Computed values

amorphous In-Ga oxide (In:Ga = 1:2), H atom (neighbours Ga at 1.71 Å (which has 4 O), In at 2.04 Å (5 O), In at 2.34 Å (5 O); nearest O at 2.40 and 2.41 Å) at an O vacancy holding one H (charge +1; as H on metal; the missing O was bonded to 3 In and 1 Ga; nearest metals Ga at 1.9 Å, In at 2.1 Å, In at 2.3 Å, In at 2.7 Å and In at 3.6 Å); HSE06 on r2SCAN geometries (remark: such values missed their lab check, which had only other elements; a learned potential made the glass); quadrupole coupling C_Q of ²H: 0.045 MHz; field-gradient asymmetry η: 0.67
indium gallium oxide (amorphous, 2 In per 1 Ga), H atom (of a hydroxyl; nearest O at 0.967 and 2.36 Å; its O has Ga at 2.18 Å (which has 6 O), In at 2.22 Å (5 O), In at 2.45 Å (6 O)) at an O vacancy holding two H (charge +2; as one H on metal and a hydroxyl; the missing O was bonded to 2 In and 1 Ga; nearest metals Ga at 1.9 Å, In at 2.2 Å, In at 2.2 Å, In at 3.4 Å and In at 3.7 Å); HSE06 on r2SCAN geometries (remark: such values missed their lab check, which had only other elements; a learned potential made the glass); quadrupole coupling C_Q of ²H: 0.304 MHz; field-gradient asymmetry η: 0.01
indium gallium oxide (amorphous, 1 In per 5 Ga), H atom (neighbours Ga at 1.69 Å (which has 2 O), In at 1.92 Å (4 O); nearest O at 2.55 and 2.61 Å) at an O vacancy with one H 2.8 Å away (charge -1; as H on metal; the missing O was bonded to 3 Ga; the metals nearest to the vacant site are Ga at 1.5 Å, Ga at 1.7 Å, Ga at 2.2 Å, Ga at 3.2 Å and Ga at 3.3 Å); LAK on r2SCAN geometries (remark: such values missed their lab check, which had only other elements; a learned potential made the glass; metals trap two of the electrons, and in HSE06 such forms are almost never as stable as charge +1); quadrupole coupling C_Q of ²H: 0.068 MHz; field-gradient asymmetry η: 0.34
amorphous phase of In-Ga-Zn-O with 5:1:6 cation stoichiometry, H atom (neighbours Zn at 1.71 Å (which has 3 O), Zn at 1.73 Å (3 O), Zn at 2.08 Å (4 O); nearest O at 2.72 and 2.88 Å) at an O vacancy holding one H (charge -1; as H on metal; the missing O was bonded to 4 Zn; nearest metals Zn at 1.8 Å, Zn at 1.9 Å, Zn at 2.1 Å, Zn at 2.1 Å and Ga at 3.5 Å); LAK on r2SCAN geometries (remark: such values missed their lab check, which had only other elements; a learned potential made the glass; it may ionize in a larger cell; metals trap two of the electrons, and in HSE06 such forms are almost never as stable as charge +1; the sign means little, as η is near 1); quadrupole coupling C_Q of ²H: -0.041 MHz; field-gradient asymmetry η: 0.95
amorphous phase of In-Ga-Zn-O with 3:2:1 cation stoichiometry, H atom (neighbours Ga at 1.64 Å (which has 3 O), In at 2.29 Å (5 O); nearest O at 2.60 and 2.70 Å) at an O vacancy holding two H (charge +2; as one H on metal and a hydroxyl; the missing O was bonded to 2 In and 2 Ga; nearest metals Ga at 1.7 Å, In at 2.3 Å, In at 2.4 Å, Ga at 2.6 Å and In at 3.5 Å); r2SCAN (remark: such values missed their lab check, which had only other elements; a learned potential made the glass); quadrupole coupling C_Q of ²H: 0.057 MHz; field-gradient asymmetry η: 0.29
amorphous In-Ga-Zn oxide (In:Ga:Zn = 1:4:1), H atom (of a hydroxyl; nearest O at 0.974 and 2.26 Å; its O has Ga at 1.93 Å (which has 4 O), In at 2.21 Å (5 O)) at interstitial H (charge +1; as a hydroxyl; nearest metals Ga at 2.4 Å, Ga at 2.6 Å, In at 2.6 Å, Zn at 2.8 Å and In at 3.3 Å); LAK on r2SCAN geometries (remark: such values missed their lab check, which had only other elements; a learned potential made the glass; includes a lasting rearrangement of the glass); quadrupole coupling C_Q of ²H: 0.273 MHz; field-gradient asymmetry η: 0.07
amorphous phase of In-Ga-Zn-O with 1:3:6 cation stoichiometry, H atom (of a hydroxyl; nearest O at 0.985 and 1.96 Å; its O has Ga at 1.88 Å (which has 4 O), Zn at 2.03 Å (4 O)) at interstitial H (charge -1; as a hydroxyl; nearest metals Zn at 2.2 Å, Zn at 2.4 Å, Ga at 2.4 Å, Zn at 2.7 Å and Zn at 2.8 Å); HSE06 on r2SCAN geometries (remark: such values missed their lab check, which had only other elements; a learned potential made the glass; metals trap two of the electrons, and in HSE06 such forms are almost never as stable as charge +1; includes a lasting rearrangement of the glass); quadrupole coupling C_Q of ²H: 0.236 MHz; field-gradient asymmetry η: 0.02
amorphous In-Ga-Zn oxide (In:Ga:Zn = 2:3:1), H atom (neighbours Ga at 1.67 Å (which has 4 O), In at 1.88 Å (4 O); nearest O at 2.36 and 2.43 Å) at interstitial H (charge -1; as H on metal; nearest metals Ga at 1.7 Å, In at 1.9 Å, Ga at 2.8 Å, Ga at 3.0 Å and Ga at 3.0 Å); r2SCAN (remark: such values missed their lab check, which had only other elements; a learned potential made the glass; usually not the lowest form at this charge); quadrupole coupling C_Q of ²H: 0.069 MHz; field-gradient asymmetry η: 0.33
amorphous Ga-Zn oxide (Ga:Zn = 1:5), H atom (of a hydroxyl; nearest O at 1.002 and 1.68 Å; its O has Zn at 2.01 Å (which has 4 O), Zn at 2.05 Å (4 O), Zn at 2.16 Å (4 O)) at interstitial H (charge +1; as a hydroxyl; nearest metals Zn at 2.3 Å, Zn at 2.3 Å, Zn at 2.4 Å, Zn at 2.6 Å and Zn at 2.9 Å); LAK on r2SCAN geometries (remark: such values missed their lab check, which had only other elements; a learned potential made the glass); quadrupole coupling C_Q of ²H: 0.185 MHz; field-gradient asymmetry η: 0.01
indium zinc oxide (amorphous, 5 In per 1 Zn), H atom (of a hydroxyl; nearest O at 0.970 and 2.16 Å; its O has Zn at 2.18 Å (which has 5 O), In at 2.27 Å (6 O), In at 2.37 Å (6 O)) at interstitial H (charge -1; as a hydroxyl; nearest metals In at 2.4 Å, Zn at 2.5 Å, In at 2.7 Å, In at 2.9 Å and In at 2.9 Å); HSE06 on r2SCAN geometries (remark: such values missed their lab check, which had only other elements; a learned potential made the glass; it may ionize in a larger cell; metals trap two of the electrons, and in HSE06 such forms are almost never as stable as charge +1); quadrupole coupling C_Q of ²H: 0.284 MHz; field-gradient asymmetry η: 0.02
indium gallium oxide (amorphous, 3 In per 1 Ga), H atom (of a hydroxyl; nearest O at 0.977 and 1.97 Å; its O has In at 2.24 Å (which has 6 O), In at 2.40 Å (6 O), In at 2.47 Å (6 O)) at interstitial H (charge +1; as a hydroxyl; nearest metals In at 2.4 Å, In at 2.6 Å, In at 2.6 Å, In at 2.8 Å and In at 2.9 Å); LAK on r2SCAN geometries (remark: such values missed their lab check, which had only other elements; a learned potential made the glass); quadrupole coupling C_Q of ²H: 0.258 MHz; field-gradient asymmetry η: 0.04
amorphous phase of In-Ga-Zn-O with 2:1:3 cation stoichiometry, H atom (neighbours Zn at 1.66 Å (which has 3 O), Zn at 1.72 Å (3 O); nearest O at 2.77 and 2.97 Å) at an O vacancy holding one H (charge +1; as H on metal; the missing O was bonded to 1 Ga and 3 Zn; nearest metals Zn at 1.8 Å, Zn at 2.0 Å, Zn at 2.3 Å, Ga at 2.9 Å and Zn at 3.4 Å); LAK on r2SCAN geometries (remark: such values missed their lab check, which had only other elements; a learned potential made the glass); quadrupole coupling C_Q of ²H: 0.049 MHz; field-gradient asymmetry η: 0.84